With PBEsol+DMFT, we obtain for zinc incorporated on the nickel sublattice in Sn₄Ni₂Co (space group R-3m) (1 in every 8 substituted) a maximum PM-phase persistent d-shell moment of 0.213 μB and a maximum equal-time d-shell moment of 1.382 μB. With GAM, we obtain for gold incorporated on the copper sublattice in elpasolite CuNaK₂F₆ (1 in every 4 substituted) (remark: doubtful: it includes the strain energy of another functional's geometry) a ΔE_sub of 1.78 eV. Calculations on a freestanding sheet of TiHf₃S₈ (space group R-3m) (1-layer-thick film) with rVV10 yield a formation enthalpy of -1.53 eV/atom. With mBEEF, we obtain for the (11-20) surface of ZrHfN (space group P3m1) (14.5 Å thick layer) a WF of 3.08 eV. With PBEsol, we obtain for a neutral interstitial oxygen atom in Cu₂Pd₆Ge (space group P-62m) (supercell size: 27 atoms) an average DOS within approximately ±0.4 eV of the Fermi level of 0.646 states/eV per atom. Calculations on a neutral vacant scandium site in IrRuTaSc (space group F-43m) (supercell size: 32 atoms, reference: pure elements) with OFR2 yield a formation energy of 2.10 eV. With r2SCAN+rVV10, we obtain for Ga substituting for Sn (next to 4 Si) in Sn3Ge3Si2 (space group Pmm2) (1 in 12) a ΔE_sub of -0.24 eV. Calculations on germanium incorporated on the silicon sublattice (site 1 of 2) in AgLaCaSi₃ (space group Fmmm) (1 in every 12 substituted) with optB88-vdW yield an average DOS within approximately ±0.4 eV of the Fermi level of 0.353 states/eV per atom. With rVV10, we obtain for iodine incorporated on the selenium sublattice (site 2 of 8) in Pt₅Se₈Te₂ (space group P3m1) (1 in every 32 substituted) an average DOS within approximately ±0.4 eV of the Fermi level of 0.384 states/eV per atom. With PBEsol, we obtain for Hf4AuS8 (space group F-43m) a cell volume per atom of 21.6 Å³/atom. With PBEsol, we obtain for the (100) surface of CoFeMn₂ (space group I4/mmm) (5.2 Å thick layer) (remark: doubtful) a calculated band gap of 0.00 eV. With PBEsol, we obtain for GaPtBa (space group P4/nmm) a calculated band gap of 0.00 eV. With GAM, we obtain for the (11-20) surface of TiGe₂ (space group P6₂22) (10.6 Å thick layer) an average DOS within approximately ±0.2 eV of the Fermi level of 0.651 states/eV per atom. With HSE06, we obtain for the (001) surface of Al₈Cu₂Co (space group C2/m) (5.0 Å thick layer) (remark: doubtful: it includes the strain energy of another functional's geometry) an E_surf of 1.07 J/m2. With PBEsol, we obtain for a (100)-cut slab of V₃C (about 8 Å thick, with niobium in place of the outermost vanadium) a calculated band gap of 0.00 eV. Calculations on the (110) surface of BiGaPt₂Zr₂ (space group I-42d) (11.2 Å thick layer) with HSEsol+SOC (remark: doubtful: the gap is so narrow that the bands may be crossed or inverted) yield a calculated band gap of 0.11 eV.